{"formula": "amorphous-phase SrTiO3", "case": "reaction Sr-O + NH3 → Sr-NH2 + H-O of one molecule with one Sr-O bond, at one 2.79 Å bond picked as typical, with the attacked Sr bonded to 8 O, and the leaving O to 3 Ti and 2 Sr at angles of 75°, 83°, 88° and 161° to the bond, at the transition state", "xc": "r²SCAN+rVV10", "remark": "a learned potential made the glass; other bonds change too; the attacked bond doesn't fully break", "imaginary wavenumber with the rest of the glass held still [cm-1]": 687, "distance from the attacked Sr to the leaving O [Å]": 2.81, "distance from the attacked Sr to the molecule's N [Å]": 3.00, "distance from the molecule's N to the transferred H [Å]": 1.31, "distance from the leaving O to the transferred H [Å]": 1.17}
{"formula": "hydroxylated (101) face of α-cristobalite SiO2 with 4.9 OH nm⁻² present as single silanols", "case": "band of the bend of OH bonded to Si (mixed with the Si-O stretch of OH bonded to Si; motion of the slab's own bonds; 3 modes per cell) at the reacting site before the step O-H* + Hf(OiPr)4 → O-Hf(OiPr)3* + iPrOH, 1.6 nm² cell", "xc": "rev-vdW-DF2", "remark": "such values missed their lab check in r2SCAN+rVV10", "harmonic wavenumber (intensity-weighted mean) [cm-1]": 977}
{"formula": "first transition state in the aqueous cleavage of the Si-Si bond of SiH3-SiH3 (a cluster model of silicon) by HF2⁻", "case": "no further explicit waters, etchant at 1 mol/L, associative path; at this point: Si-F forms", "xc": "ωB97M-V/SMD//B3LYP-D4", "Si-Si Wiberg bond order (bond to the leaving group)": 0.96, "intrinsic atomic orbital charge on the central Si [e]": 0.64, "intrinsic atomic orbital charge on the leaving Si [e]": 0.32, "Si-F Wiberg bond order (forming bond)": 0.33}
{"formula": "the gas-phase dissociative electron attachment e⁻ + Mo(acac) → Mo + acac⁻", "case": "acac: acetylacetonato", "xc": "CCSD(T)//ωB97X-D3(BJ)", "remark": "not checked against measurements; a ground state's spin is unsure", "thermochemical threshold energy at 0 K [eV]": 0.39}
{"formula": "m-HfO2", "case": "complex of yttrium substituting for hafnium and yttrium substituting for hafnium, charge -1, spin 1/2, about C1 symmetry, nucleus: O with 3 Hf at 2.05 to 2.16 Å, 2.63 Å from the atom with the most spin", "xc": "r²SCAN on HSE06 geometries", "remark": "a lower, rearranged state exists; in a test radical the isotropic part was over 25% off the all-electron value", "isotropic ¹⁷O hyperfine coupling a [MHz]": -22.2, "axial ¹⁷O hyperfine coupling b (A∥ = a + 2b) [MHz]": -19.6}
{"formula": "β-Si3N4", "case": "complex of carbon substituting for silicon and hafnium substituting for silicon, charge -1, spin 1/2, about Cs symmetry, nucleus: Si with 4 N at 1.73 to 1.74 Å, 2.65 Å from the atom with the most spin, mean of 2 alike", "xc": "PBEsol on HSE06 geometries", "net spin on the atom (in its Voronoi cell) [electrons]": 0.018}
{"formula": "m-HfO2(001)/a-SiO2 heterostructure", "case": "O atom (bonded to 1 Si at 1.60 Å and 2 Hf at 2.24 to 2.27 Å; 3.6 Å from the defect's centre; at the interface) at interstitial H (charge +1; 3.3 Å into the amorphous SiO2 from the interface) in a stack", "xc": "HSE06", "remark": "one small model of the interface", "intrinsic-atomic-orbital (IAO) charge of O (ground state) [e]": -0.88}
{"formula": "interstitial O atom in the vicinity of the a-HfO2/a-Al2O3 interface", "case": "1.9 Å into the amorphous Al2O3 from interface 1, bonded to 1 Al + 2 Hf at charge +2, bonded to 2 Al + 1 Hf at charge -2", "xc": "HSE06", "remark": "one site in one model; the defect moves or rebonds away from this site; its depth differs with its charge", "net spin moment (charge state +2) [μB]": 0.00, "length of the O atom's shortest bond, to Al (charge state +2) [Å]": 1.807, "intrinsic atomic orbital (IAO) charge of the O atom (charge state +2) [e]": -0.81}
{"formula": "Al", "sg": "Fm-3m", "case": "randomly placed Ti atoms on Al sites, 5.8 per 100 lattice sites", "xc": "PBEsol", "density [g/cm³]": 2.90, "volume change from the perfect crystal with as many sites (uncertain by 0.5 points or more) [%]": -0.5}
{"formula": "gas-phase dissociative ionization e⁻ + NbCl4(OiPr) → NbCl4⁺ + OiPr + 2 e⁻", "xc": "PBE0-D3(BJ)//ωB97X-D3(BJ)", "remark": "not checked against measurements", "thermochemical threshold energy at 0 K [eV]": 11.05}
{"formula": "wurtzite-phase Al0.67Sc0.33N (0001) layer between two grounded Ti-terminated TiN (111) contacts", "case": "8 cation planes thick, ordered alloy with zigzag chains of the rarer cation, rock-salt TiN strained to fit the film, abrupt single-domain model, with Nb in place of the metal of the electrode's first plane at its top interface", "xc": "RPBE on r²SCAN+rVV10 geometries", "remark": "not checked against measurements; the electrode is strained by up to 5.6%", "difference between the polarities in the two interfaces' mean electron barrier (polarized up minus down) [eV]": -0.06, "energy difference between the polarities (polarized up minus down) [J/m²]": -0.31}
{"formula": "cubic In2O3", "case": "technetium substituting for indium, charge +3, spin 1/2, on the In site with 6 O at a mean 2.19 Å, about C2 symmetry, nucleus: In with 5 O at 2.12 to 2.18 Å, 3.49 Å from the atom with the most spin, mean of 2 alike", "xc": "PBEsol on HSE06 geometries", "remark": "the isotropic part lacks core polarization", "isotropic ¹¹⁵In hyperfine coupling a [MHz]": 44.4, "axial ¹¹⁵In hyperfine coupling b (A∥ = a + 2b) [MHz]": 1.17}
{"formula": "pristine copper (110) substrate", "case": "C atom (in C2H5Zn; bonded to 3 H and C) of the adsorbed product of the step ZnEt2 → ZnEt* + Et*, coverage 0.93 per nm²", "xc": "PBEsol ΔSCF on r²SCAN+rVV10 geometries", "remark": "not checked against measurements; the product may have lower forms", "core-level C 1s binding-energy shift (relative to C bonded to 3 H and C in gaseous ZnEt2, after adding the adsorbate-free surface's work function) [eV]": -1.60}
{"formula": "Si substituting for C near the SiO2/4H-SiC interfaces on the (0001) and (000-1) faces, model 3", "case": "0.7 Å into the 4H-SiC from interface 1, the Si face, (0001), of 4H-SiC against SiO2, at a site bonded to 4 Si", "xc": "r2SCAN", "remark": "one site in one model; shallow levels aren't counted", "stable charge across the gap of 4H-SiC [e]": 0.00}
{"formula": "gallium zinc oxide (amorphous, 2 Ga per 1 Zn)", "case": "Zn atom (bonded to 5 O; 2.70 Å from the defect) at interstitial H (charge -1; as a hydroxyl; nearest metals Ga at 2.3 Å, Zn at 2.4 Å, Ga at 2.5 Å, Ga at 2.5 Å and Zn at 2.7 Å)", "xc": "LAK on r²SCAN geometries", "remark": "such values missed their lab check; a learned potential made the glass; metals trap two of the electrons; includes a lasting rearrangement of the glass", "quadrupole coupling C_Q of ⁶⁷Zn [MHz]": 34.7}
{"formula": "hydroxylated anatase TiO2(001) slab with 4.7 terminally bound OH per nm² of surface", "case": "C atom (in C5H9N2, which has no bond to the surface; bonded to H, C and N; one of 2 alike) of reacted 1,3-dimethylimidazol-2-ylidene (turned into C5H9N2 (with H from the slab, with no bond to the surface)), coverage 0.78 per nm²", "xc": "HSE06 ΔSCF on r²SCAN+rVV10 geometries", "remark": "not checked against measurements; the real surface's full reconstruction is left out; other products may be lower", "core-level C 1s binding-energy shift (relative to C bonded to H, C and N in gaseous IMe) [eV]": 1.58}
{"formula": "amorphous In-Ga-Zn oxide (In:Ga:Zn = 1:3:6)", "case": "O atom (bonded to 2 Ga and 1 Zn; 3.74 Å from the defect) at interstitial H (charge +1; as a hydroxyl; nearest metals Zn at 2.2 Å, Zn at 2.4 Å, Ga at 2.4 Å, In at 2.7 Å and Zn at 2.8 Å)", "xc": "r2SCAN", "remark": "such values missed their lab check; a learned potential made the glass", "quadrupole coupling C_Q of ¹⁷O [MHz]": 3.88, "field-gradient asymmetry η": 0.78}
{"formula": "an O vacancy with added H near the interface of amorphous HfO2 on amorphous InGa3Zn2O8", "case": "2.0 Å into the amorphous HfO2 from interface 1", "xc": "HSE06", "remark": "one site in one model; includes a wider rearrangement of the stack; a lower structure may be missing; the passivant doesn't stay bonded at the defect; its depth differs with its charge; not checked against measurements", "binding energy (positive if bound) relative to interstitial H 3.8 Å into the amorphous HfO2 (Fermi level at the VBM of amorphous InGa3Zn2O8) [eV]": -0.31, "binding energy (positive if bound) relative to interstitial H 3.8 Å into the amorphous HfO2 (Fermi level at mid-gap of amorphous InGa3Zn2O8) [eV]": -0.31, "binding energy (positive if bound) relative to interstitial H 3.8 Å into the amorphous HfO2 (Fermi level at the CBM of amorphous InGa3Zn2O8) [eV]": -0.31}
{"formula": "monoclinic ZrO2", "sg": "P21/c", "case": "Ru on Zr's site", "xc": "DD-RSH-CAM", "remark": "less sure for a partly filled d or f shell", "transition level below conduction band (-2/-4) [eV]": 0.40}
{"formula": "La at the Σ3 (111)[1-10] symmetric tilt grain boundary in bcc Mo", "case": "one solute atom per 0.69 nm²", "xc": "r2SCAN", "remark": "only its sign was checked against measurements", "Rice-Wang change in the work of separation per solute atom (negative if embrittling) (solute at its most stable site on either fracture surface) [eV]": -3.38, "change in the work of separation per area (solute at its most stable site on either fracture surface) [J/m²]": -0.79}
{"formula": "Ga2O3 with an amorphous structure", "case": "O atom (of a hydroxyl; neighbours Ga at 1.90 Å (which has 5 O), Ga at 2.10 Å (6 O); H at 0.973 Å; 0.97 Å from the defect) at interstitial H (charge +1; as a hydroxyl; nearest metals Ga at 2.3 Å, Ga at 2.6 Å, Ga at 2.7 Å, Ga at 2.7 Å and Ga at 2.9 Å)", "xc": "HSE06 on r²SCAN geometries", "remark": "such values missed their lab check; a learned potential made the glass", "quadrupole coupling C_Q of ¹⁷O [MHz]": -6.10, "field-gradient asymmetry η": 0.77}
{"formula": "zinc-blende GaP", "sg": "F-43m", "case": "O on P's site next to a vacancy of Ga, charge 0, spin 1, about C3v symmetry, nucleus: P with 4 Ga at 2.36 to 2.37 Å, 3.91 Å from the atom with the most spin, mean of 3 alike", "xc": "DD-PBE0 on HSE06 geometries", "remark": "the isotropic part lacks core polarization", "isotropic ³¹P hyperfine coupling a [MHz]": 9.75, "axial ³¹P hyperfine coupling b (A∥ = a + 2b) [MHz]": 6.88}
{"formula": "Nb2N", "sg": "P-31m, No. 162", "case": "dissolved Zn, rich limits set by the pure elements or spontaneous vacancies, ignoring other compounds", "xc": "PBEsol on r²SCAN geometries", "remark": "the same calculation in r2SCAN missed its lab check", "equilibrium activation energy of diffusion by Nb vacancies, from its most stable site (Nb-rich) [eV]": 6.13, "equilibrium activation energy of diffusion by Nb vacancies, from its most stable site (N-rich) [eV]": 4.52}
{"formula": "fifth transition state in the aqueous cleavage of the Si-N bond of Si(OSiH3)(NH2)2-NHSiH3 (a cluster model of silicon oxynitride) by water (helped by NH3)", "case": "3 further explicit waters, etchant at 1 mol/L, associative path; at this point: H transfer", "xc": "ωB97M-V/SMD//B3LYP-D4", "Si-N Wiberg bond order (bond to the leaving group)": 0.44, "intrinsic atomic orbital charge on the central Si [e]": 1.76, "intrinsic atomic orbital charge on the leaving N [e]": -0.96}
{"formula": "clean h-La2O3(0001)", "case": "reaction La(acnac)* + Hacnac(g) → La(acnac)2* + H* (on O) (acnac = 4-iminopent-2-en-2-olate) at a top La atom (originally bonded to 6 O), 1.20 nm² cell", "xc": "ωB97M-V//r²SCAN+rVV10", "remark": "not checked against measurements; crowded by its periodic images", "reaction energy of the ligand's uptake [eV]": -1.90}
{"formula": "gallium zinc oxide (amorphous, 1 Ga per 1 Zn)", "case": "Ga atom (with a share of the trapped electrons; neighbours O at 1.86, 1.97 and 2.11 Å; nearest metal Zn at 2.59 Å; 1.55 Å from the defect) at an O vacancy (charge 0; the missing O was bonded to 2 Ga and 1 Zn; nearest metals Ga at 1.6 Å, Zn at 1.7 Å, Ga at 2.8 Å, Zn at 3.0 Å and Ga at 3.2 Å)", "xc": "r2SCAN", "remark": "such values missed their lab check; a learned potential made the glass", "quadrupole coupling C_Q of ⁷¹Ga [MHz]": -30.4, "field-gradient asymmetry η": 0.66}
{"formula": "a free-standing (101) film of 6 cation layers cut from tetragonal (P42/nmc) Hf0.5Zr0.5O2", "case": "indexed on a 3.6 × 3.6 × 5.2 Å cell, Hf and Zr in alternate planes, with 2 H2O taken up on each face, doped with 1 La for Hf and 1 interstitial H per 45 Å² cell, dopants in the outermost cation layer at the face with the higher vacuum level before doping", "xc": "r²SCAN on r²SCAN+rVV10 geometries", "remark": "not checked against measurements; sensitive to the arrangement of H", "change on doping in the vacuum-level step (face with the higher vacuum level before doping minus face with the lower vacuum level before doping) [eV]": -0.91}
{"formula": "Si(110) with adsorbed H covering the rest of the surface", "case": "band of the antisymmetric Ga-Cl stretch of Cl bonded to Ga (one mode per cell) at the reacting site after the step GaCl3(g) → GaCl2* + Cl* (at two bonded surface atoms (bare Si and bare Si)), 1.3 nm² cell", "xc": "r²SCAN+rVV10", "remark": "the product may have lower forms", "harmonic wavenumber [cm-1]": 410, "harmonic wavenumber with D in place of H [cm-1]": 410}
{"formula": "H monomer on Ru(10-10)", "xc": "PBEsol", "remark": "the same calculation in r2SCAN+rVV10 missed its lab check on barriers", "hopping diffusion barrier in the easiest direction [eV]": 0.128}
{"formula": "amorphous mixed oxide of indium, gallium and zinc in the atomic proportions 1:2:1", "case": "Ga atom (bonded to 4 O; 3.77 Å from the defect) at an O vacancy (charge 0; the missing O was bonded to 2 In and 1 Ga; nearest metals Zn at 1.5 Å, Ga at 1.8 Å, In at 2.2 Å, In at 2.4 Å and In at 3.7 Å)", "xc": "r2SCAN", "remark": "such values missed their lab check; a learned potential made the glass; the sign means little, as η is near 1", "quadrupole coupling C_Q of ⁷¹Ga [MHz]": -10.7, "field-gradient asymmetry η": 0.91}
{"formula": "amorphous In-Ga-Zn oxide (In:Ga:Zn = 1:4:1)", "case": "Zn atom (bonded to 4 O; 3.21 Å from the defect) at interstitial H (charge -1; as H on metal; nearest metals Ga at 1.8 Å, In at 1.9 Å, Ga at 2.8 Å, Ga at 3.0 Å and Zn at 3.2 Å)", "xc": "r2SCAN", "remark": "not checked against measurements; a learned potential made the glass; usually not the lowest form at this charge; without the cell's charged background, about 0.2 eV higher per unit of positive charge; with the core hole its sign may differ", "initial-state Zn 1s binding-energy shift (relative to its element's mean in the defect-free film) [eV]": -0.04, "initial-state Zn 1s binding-energy shift (relative to the same atom without the defect) [eV]": -0.29}
{"formula": "Si0.5Ge0.5(100)-(2×1) slab whose dimer atoms each carry one Cl", "case": "C atom (in CH3; bonded to 3 H, and to Ge of the surface) of reacted AlMe2(OiPr) (split into C4H10AlClO (with Cl from the slab, with no bond to the surface) and CH3 (on Ge)), coverage 0.82 per nm²", "xc": "HSE06 ΔSCF on r²SCAN+rVV10 geometries", "remark": "its lab check passed, but had no case like this; one random arrangement of the alloy; other products may be lower", "core-level C 1s binding energy (from the vacuum level of the adsorbate-free surface, calibrated to one measured line) [eV]": 289.56}